Simulation summary

revPBE+D3(BJ) gives AuBiSe2 (space group R-3m) an average volume per atom of 23 Å3/atom.

PET-OMat-S (machine-learned potential) predicts that CoGeSi3Ti3 (space group Pm) has a bulk modulus B of 140 GPa.

GGA-PBEsol gives CaO6SrZr2 (space group P4/mmm) a crystal density of 4.866 g cm⁻³, an average distance from each atom to its closest neighbor of 2.218 Å, an a-axis lattice constant of 4.108 Å, a c lattice constant of 8.214 Å and a mean distance between the zirconium site and the 6 closest atoms of 2.054 Å.

r2SCAN meta-GGA gives β-trigermanium tetranitride (-0.8% [0001] uniaxial strain) a strain-induced change in total energy of 0.987 meV atom⁻¹ and a uniaxial stress (+ tensile, − compressive) of -3.229 GPa.